Task: estimate the r2SCAN result for Pd4AgGa (space group Cmmm).
Answer: shear modulus 41.3 GPa, Young's modulus 114 GPa, Poisson ratio 0.38, density 11.1 g/cm³, hydrostatic bulk modulus 162 GPa and universal anisotropy index 2.7

Task: estimate the r2SCAN result for BaCaZn3 (space group Cmcm).
Answer: absorption of a small sphere in water (400 to 700 nm) 44 μm²/μm³ and absorption of a small sphere in water (700 to 1350 nm) 5.1 μm²/μm³

Q: What does r2SCAN give for PtAu2 (space group P-3m1)?
A: The interband ε2 (3 eV) is 9.2 and the interband ε2 (5 eV) is 5.5.

Task: estimate the r2SCAN+rVV10 shifted to the HSE06 gap result for Ba2SiSe4 (space group Pnma).
Answer: refractive index at 589 nm (along a) 2.51, refractive index at 589 nm (along b) 2.53 and refractive index at 589 nm (along c) 2.45

Q: What does r2SCAN give for TaMoSi (space group P-62m)?
A: The colour CIELAB (L*) is 80, the colour CIELAB (a*) is -3, the colour CIELAB (b*) is 3 and the colour CIELAB (C*) is 4.

Task: estimate the r2SCAN result for CuCdGaS3 (space group Cm).
Answer: gap slope with pressure 53.4 meV/GPa, calculated gap slope with log volume -3.97 eV, calculated least direct gap slope with log volume -3.97 eV and hydrostatic bulk modulus 74.3 GPa

Task: estimate the r2SCAN+rVV10 result for C30H44S4 (space group P-1).
Answer: mean Bader basin volume (C) 8.9 Å³, mean Bader basin volume (H) 6.8 Å³ and mean Bader basin volume (S) 25.3 Å³

Q: What does r2SCAN give for Ti5Mn4Ru (space group P4/mmm)?
A: The mean Bader basin volume (Ti) is 10.2 Å³, the mean Bader basin volume (Mn) is 17.0 Å³ and the mean Bader basin volume (Ru) is 19.9 Å³.

Task: estimate the r2SCAN result for Na4Sc3CrSe8 (space group R-3m).
Answer: Curie Weiss temperature -31 K

Q: What does r2SCAN give for ErYCu2O4 (space group P-3m1)?
A: The field gradient Vzz (Y) is 11.2 ×10²¹ V/m², the field gradient's asymmetry (Y) is 0.00, the field gradient Vzz (Cu) is -9.02 ×10²¹ V/m², the field gradient's asymmetry (Cu) is 0.00, the quadrupole coupling size (Cu) is 48.0 MHz and the highest NQR line (Cu) is 24.0 MHz.

Q: What does r2SCAN give for Ba4Cu3Ag (space group Pmm2)?
A: The states at the Fermi level per eV per atom of its element (Ba 5d) is 0.97, the states at the Fermi level per eV per atom of its element (Cu 3d) is 0.057 and the states at the Fermi level per eV per atom of its element (Ag 4d) is 0.032.

Q: What does r2SCAN give for Ru2Rh (space group Cmcm)?
A: The elastic constant (C11) is 569 GPa, the elastic constant (C12) is 193 GPa, the elastic constant (C13) is 180 GPa, the elastic constant (C22) is 557 GPa, the elastic constant (C23) is 181 GPa and the elastic constant (C33) is 643 GPa.